{"formula": "tetragonal Tl₄SnSe₃", "sg": "I4/mcm", "xc": "r2SCAN+rVV10", "average net Bader charge per Tl atom [e]": 0.46, "average net Bader charge per Sn atom [e]": 0.84, "average net Bader charge per Se atom [e]": -0.89}
{"formula": "tetragonal LaSnGe₂", "sg": "P4/mmm", "xc": "DFT (r2SCAN)", "average net Bader charge per La atom [e]": 1.38, "average net Bader charge per Sn atom [e]": -0.19, "average net Bader charge per Ge atom [e]": -0.60}
{"formula": "tetragonal MoPd₅Zn₄", "sg": "P4/mmm", "xc": "DFT (r2SCAN)", "average net Bader charge per Mo atom [e]": 0.69, "average net Bader charge per Pd atom [e]": -0.50, "average net Bader charge per Zn atom [e]": 0.45}
{"formula": "monoclinic V₆O₁₁F", "sg": "C2", "xc": "r2SCAN+U", "average net Bader charge per V atom [e]": 2.20, "average net Bader charge per O atom [e]": -1.13, "average net Bader charge per F atom [e]": -0.77}
{"formula": "hexagonal Ti₄AuAlN₂", "sg": "P6̄m2", "xc": "DFT (r2SCAN)", "average net Bader charge per Ti atom [e]": 1.46, "average net Bader charge per Au atom [e]": -1.19, "average net Bader charge per Al atom [e]": -0.85, "average net Bader charge per N atom [e]": -1.90}
{"formula": "rhombohedral Pt₆Ga₈Al", "sg": "R3̄", "xc": "DFT (r2SCAN)", "average net Bader charge per Pt atom [e]": -1.35, "average net Bader charge per Ga atom [e]": 0.75, "average net Bader charge per Al atom [e]": 2.10}
{"formula": "tetragonal Nb₅W₄Rh", "sg": "P4/mmm", "xc": "DFT (r2SCAN)", "average net Bader charge per Nb atom [e]": 0.80, "average net Bader charge per W atom [e]": -0.70, "average net Bader charge per Rh atom [e]": -1.20}
{"formula": "tetragonal In₄As₃S", "sg": "I4̄2m", "xc": "r2SCAN+rVV10", "average net Bader charge per In atom [e]": 0.85, "average net Bader charge per As atom [e]": -0.81, "average net Bader charge per S atom [e]": -0.97}
{"formula": "tetragonal FePtSnO₆", "sg": "P4₂nm", "xc": "r2SCAN+U", "average net Bader charge per Fe atom [e]": 1.98, "average net Bader charge per Pt atom [e]": 1.88, "average net Bader charge per Sn atom [e]": 2.59, "average net Bader charge per O atom [e]": -1.08}
{"formula": "WRh4Pt4", "sg": "P1", "xc": "DFT (r2SCAN)", "average net Bader charge per W atom [e]": 1.34, "average net Bader charge per Rh atom [e]": 0.03, "average net Bader charge per Pt atom [e]": -0.36}
{"formula": "BaCu2HfSe4", "sg": "I222", "xc": "r2SCAN+rVV10", "average net Bader charge per Ba atom [e]": 1.50, "average net Bader charge per Cu atom [e]": 0.30, "average net Bader charge per Hf atom [e]": 1.99, "average net Bader charge per Se atom [e]": -1.02}
{"formula": "monoclinic Rb₃PmSm₂S₆", "sg": "C2/m", "xc": "r2SCAN+rVV10", "average net Bader charge per Rb atom [e]": 0.80, "average net Bader charge per Pm atom [e]": 1.96, "average net Bader charge per Sm atom [e]": 1.96, "average net Bader charge per S atom [e]": -1.38}